Calculated properties

crystal  symmetry  system  theory  remark  result  experimental value
A15 Nb3Al  -  -  DFT (PBEsol)  -  D_calc 7.46 g/cm³; energy relative to the most stable decomposition products 38 meV per atom; density of states at the Fermi level 1.63 per eV per atom  density = 7.272 g/cm³ (X-ray)
Nb4Si  P4/nbm, no. 125  -  r2SCAN meta-GGA  -  net magnetization 0.00 μ_B/atom  -
BiAuSc2O6  P1, no. 1  -  r²SCAN+rVV10  -  formation energy per atom -2.33 eV atom⁻¹  -
BaYZrPdAu  I4mm, no. 107  -  r2SCAN meta-GGA  -  net magnetization 0.00 μ_B/atom  -
Mg3Co2  P4132  -  revTPSS  -  net magnetization 0.54 μ_B/atom  -
Sm5Th3Sb8  R-3m  -  r²SCAN+rVV10  4f moments left out  net magnetization 0.00 μ_B/atom  -
LaPd2VO6  P-1, no. 2  -  r2SCAN meta-GGA  -  D_calc 5.79 g/cm³; energy relative to the most stable decomposition products 46 meV per atom; cohesive energy (E_coh) 5.55 eV atom⁻¹  -
Chevrel-phase TbMo6S8  -  -  r2SCAN meta-GGA  -  B0 96 GPa  -
Mn4OsIr2Ga  I-4m2  (114) surface  r2SCAN meta-GGA  -  specific surface energy 1.79 J m-2  -
MgSc2TaS6  I-4m2, no. 119  spin-unpolarized  r²SCAN+rVV10  -  D_calc 3.85 g/cm³; cohesive energy (E_coh) 5.46 eV atom⁻¹  -
Ca5LaCo6N6  C222, no. 21  -  r2SCAN meta-GGA  -  D_calc 4.71 g/cm³; energy relative to the most stable decomposition products 32 meV per atom; cohesive energy (E_coh) 4.70 eV atom⁻¹; density of states at the Fermi level 0.34 per eV per atom  -
YNbCo  P-62m, no. 189  -  r2SCAN meta-GGA  -  volume 19.0 Å³ per atom  -
Cs8Pb7ZnO12  R3, no. 146  -  r²SCAN+rVV10  -  volume 25.9 Å³ per atom  -
InTaF8  P-3c1, no. 165  -  r²SCAN+rVV10  -  D_calc 5.62 g/cm³; energy relative to the most stable decomposition products 2 meV per atom; cohesive energy (E_coh) 5.03 eV atom⁻¹  -
Na7VO6  P213, no. 198  -  r2SCAN meta-GGA  -  formation energy per atom -1.90 eV atom⁻¹  -
Ga2TaO3  P21/c  -  r2SCAN meta-GGA  -  volume 13.5 Å³ per atom  -